Simulation summary

1. Mg2ZrTiO6 (R3): DFT-LDA calculated energy band gap 3.5 eV
2. Co5 Ir1 Ti6 (Immm), [010] axis strained uniaxially by +1%: HSE calculated energy band gap 0.0 eV
3. Au5 Ni1 Sb1 (P4/mmm), constrained to the Au5NiAs lattice: r²SCAN mean nearest-neighbour distance 2.763 Å, avg. NN distance at the Sb site (8 neighbors) 2.786 Å
4. Nb1 S8 Se2 Sn4 (P3m1): rev-vdW-DF2 formation energy from the elements -0.6 eV/atom
5. Zn2HfZrN4 (P2/m): RPA@r²SCAN (remark: doubtful: it includes the strain energy of another functional's geometry) formation energy from the elements -1.0 eV/atom
6. Sc3 Si2 Zn4 (P-62m): HSEsol+SOC calculated energy band gap 0.0 eV
7. B1 Fe2 Pd1 (Cmcm): GGA-PBEsol formation energy from the elements -0.2 eV/atom
8. Hf6 Ta1 Zr1 (Amm2): r²SCAN+SOC electronic density of states near the Fermi level (within about 0.2 eV) 0.885 states/eV per atom
9. Er1 Ir1 Si3 (I4mm): MGGAC magnetic moment 0.5 μB/atom
10. Ca1 Lu1 S1 Se1 (P4mm): HSE electronic density of states near the Fermi level (within about 0.2 eV) 0.242 states/eV per atom
11. Al1 Cd1 Cl5 (Immm): r²SCAN calculated E_g (direct) 2.353 eV
12. Ta7In (Cmmm), at 3 GPa: PET-OMat-S (machine-learned potential) atomic volume 18 Å3/atom